Simulation summary

Task: estimate the HSE06 on r2SCAN geometries result for an In atom (bonded to 5 O at 2.10 to 2.28 Å) in amorphous In-Ga-Zn-O (In:Ga:Zn = 2:1:2) (pristine, quenched model 2) (remark: such values missed their lab check, which had only other elements; a learned potential made the glass).
Answer: ¹¹⁵In quadrupolar coupling constant C_Q -188 MHz

Q: What does transition-state theory on ωB97M-V//r2SCAN+rVV10 give for the reaction O-H* + Hf(MeCp)2Me(OMe) → O-Hf(MeCp)2Me* + MeOH (Hf(MeCp)2Me(OMe) = methoxo(methyl)bis(methylcyclopentadienyl)hafnium) on hydroxylated monoclinic ZrO<sub>2</sub>(-111) facet bearing 4.5 bridging OH groups per square nanometer (at a gas pressure of 10 Pa, in a 1.33 nm² simulation cell) (remark: r2SCAN+rVV10 missed its lab check on sticking probabilities; a lower path may exist; includes a rearrangement of the surface)?
A: The Arrhenius E<sub>a</sub> of the reaction from the adsorbed state at 250 °C is 0.72 eV and the log10 of the surface reaction rate constant relative to the adsorbed state, k in s⁻¹, T = 250 °C is 6.6.

Task: estimate the r²SCAN result for a Zn atom (bonded to 3 O; to 4 O without the defect; 1.50 Å from the defect) at an O vacancy (charge 0; the missing O was bonded to 1 Ga and 3 Zn; nearest metals Zn at 1.5 Å, Ga at 1.7 Å, Zn at 1.8 Å, Zn at 2.5 Å and Ga at 3.3 Å) in amorphous GaZnO_x (Ga/Zn = 1/1) (remark: such values missed their lab check; a learned potential made the glass).
Answer: QCC C_Q for Zn-67 16.5 MHz and η<sub>Q</sub> 0.59

Task: estimate the r2SCAN + Landauer transport result for NiAl (CsCl prototype) with Al replaced by S at the Σ5 [001](210) STGB (areal solute density 2.73 atoms/nm²) (remark: this method missed its lab check on pure metals' clean boundaries; may not be converged).
Answer: impurity-induced excess boundary resistance (resistance × area) 0.039 fΩ m², specific resistance 0.856 fΩ m², electron reflection coefficient R (mean) 46.5 % and area-normalized Landauer conductance 0.5438 ×10¹⁵ S/m²

Q: What does binary-encounter-Bethe (BEB) theory on Hartree-Fock orbitals with an ωB97M-V threshold give for gaseous GaMe2(StBu) (name: (tert-butanethiolato)dimethylgallium) (remark: not checked against measurements)?
A: The total electron-impact ionization cross section at 70 eV is 23.1 Å², the total electron-impact ionization cross section at 100 eV is 22.3 Å², the total electron-impact ionization cross section at 200 eV is 17.6 Å², the total electron-impact ionization cross section at 500 eV is 10.4 Å² and the total electron-impact ionization cross section at 1000 eV is 6.35 Å².

Task: estimate the ωB97M-V/SMD//B3LYP-D4 result for the wet-etch step in which aqueous H<sub>2</sub>PO<sub>4</sub>⁻ breaks the Si-O bond of the SiO<sub>2</sub> cluster model Si(OSiH<sub>3</sub>)<sub>2</sub>F-OSiH<sub>3</sub> (3 additional explicit water molecules, 1 M etchant, associative mechanism) (remark: this method missed its lab check).
Answer: Gibbs free energy of the reactant complex relative to the separated reactants at 25 °C 31.5 kJ mol⁻¹, ΔG<sub>IM</sub> relative to the sum of the isolated reactants (adduct intermediate, T = 25 °C) 17.3 kJ mol⁻¹, Gibbs free energy ΔG at 25 °C of the second transition state, in which the Si–O bond breaks and H is transferred, referenced to infinitely separated reactants 42.5 kJ mol⁻¹ and product-complex free energy at 25 °C, referenced to the free reactants 21.7 kJ mol⁻¹

Task: estimate the HSE06 on r2SCAN geometries result for a Ga atom (neighbours O at 1.83, 1.89 and 1.90 Å; nearest metal Ga at 3.22 Å; 1.85 Å from the defect) with the most spin in its sphere at an O vacancy (charge +1; the missing O was bonded to 1 Ga and 2 Zn; nearest metals Ga at 1.9 Å, Zn at 2.3 Å, Zn at 2.5 Å, Ga at 3.3 Å and Ga at 3.5 Å) in amorphous GaZnO_x (Ga/Zn = 5/1) (remark: a learned potential made the glass; this form is never the stable one in HSE06).
Answer: integrated s spin density within the atom's PAW sphere 0.128 electrons, p-electron spin moment of the atom within its PAW sphere 0.110 electrons and d-orbital spin population in the atom's PAW sphere 0.008 electrons

Task: estimate the binary-encounter-Bethe (BEB) theory on Hartree-Fock orbitals with an ωB97M-V threshold result for gaseous IF5 (name: iodine pentafluoride) (remark: not checked against measurements).
Answer: Maxwellian EII rate coefficient at kT_e = 2 eV 1.4e-17 m³/s, Maxwellian EII rate coefficient at kT_e = 3 eV 2.2e-16 m³/s, Maxwellian EII rate coefficient at kT_e = 5 eV 2.9e-15 m³/s and Maxwellian EII rate coefficient at kT_e = 10 eV 2.7e-14 m³/s